{"formula": "ScIn₂GaN₄", "sg": "#156", "case": "neutral indium vacancy (site 1 of 2), 32-atom cell", "xc": "PBE0", "remark": "doubtful", "theoretical largest E_g near the Fermi energy [eV]": 0.983}